DFT results

r2SCAN+rVV10 predicts that Fr$_2$RbAmCl$_6$ (#225) has an effective density of valence states at 300 K of 1.1e+21 per cm³, a distance to the next valence band of its spin of 0.00 eV and a distance to the valence top of the other spin of 1.86 eV. r2SCAN+U gives TiO (#1) an effective density of valence states at 300 K of 1.3e+20 per cm³, a distance to the next valence band of its spin of 0.18 eV and a distance to the valence top of the other spin of 0.33 eV. r2SCAN+U gives UTiF6 (Immm) an effective density of valence states at 300 K of 1.2e+21 per cm³ and a distance to the next valence band of its spin of 0.00 eV. r2SCAN+U+rVV10 predicts that Rb$_3$K$_3$FeBr$_8$ (#12) has an effective density of valence states at 300 K of 4.2e+20 per cm³, a distance to the next valence band of its spin of 0.71 eV and a distance to the valence top of the other spin of 0.41 eV.